| Formula | Case | Functional | Remark | Thermodynamic transition level ε(0/-1) relative to the valence band maximum of amorphous Al2O3 [eV] |
|---|---|---|---|---|
| Si_Al near the a-Al2O3/a-SiO2 interface | site in the amorphous Al2O3 film, 0.1 Å off interface 2, CN = 4 (O) | TASK | one site in one model; a metastable level in HSE06; includes a wider rearrangement of the stack; not converged with the cell's size; the same calculation in HSE06 missed its lab check | 2.92 |